ullmannite-type BiIrS, free holes by r2SCAN with spin–orbit coupling (remark: The undoped crystal's own electrons and holes change the coefficient by 10 μV/K or more up to 10¹⁹ per cm³ at 900 K, and the second set's often at heavier doping and lower temperature too. Those values hang on the gap, and on giving electrons and holes the same relaxation time. r2SCAN usually makes a gap too narrow. HSE06 gives these bands a gap of 1.20 eV) → Seebeck coefficient at 600 K (doping 1e+18 per cm³) 627 μV/K, Seebeck coefficient at 600 K (doping 1e+19 per cm³) 437 μV/K, Seebeck coefficient at 600 K (doping 1e+20 per cm³) 245 μV/K, Seebeck coefficient at 600 K (doping 1e+21 per cm³) 85 μV/K
matlockite-type samarium oxychloride, n-type carriers by r2SCAN with spin–orbit coupling → Seebeck coefficient at 600 K (doping 1e+18 per cm³) -502 μV/K, Seebeck coefficient at 600 K (doping 1e+19 per cm³) -306 μV/K, Seebeck coefficient at 600 K (doping 1e+20 per cm³) -133 μV/K, Seebeck coefficient at 600 K (doping 1e+21 per cm³) -96 μV/K
Ag2ZnO4 (I41/a), electrons by r2SCAN with spin–orbit coupling (remark: The undoped crystal's own electrons and holes change the coefficient by 10 μV/K or more up to 10¹⁹ per cm³ at 900 K, and the second set's often at heavier doping and lower temperature too. Those values hang on the gap, and on giving electrons and holes the same relaxation time. r2SCAN usually makes a gap too narrow. HSE06 gives these bands a gap of 2.18 eV) → Seebeck coefficient at 600 K (doping 1e+18 per cm³) -781 μV/K, Seebeck coefficient at 600 K (doping 1e+19 per cm³) -588 μV/K, Seebeck coefficient at 600 K (doping 1e+20 per cm³) -390 μV/K, Seebeck coefficient at 600 K (doping 1e+21 per cm³) -193 μV/K
Cu₄InSc (F4̄3m), n-type carriers by HSE06 with spin–orbit coupling → Seebeck coefficient at 600 K (doping 1e+18 per cm³) 28 μV/K, Seebeck coefficient at 600 K (doping 1e+19 per cm³) 27 μV/K, Seebeck coefficient at 600 K (doping 1e+20 per cm³) 7 μV/K, Seebeck coefficient at 600 K (doping 1e+21 per cm³) -32 μV/K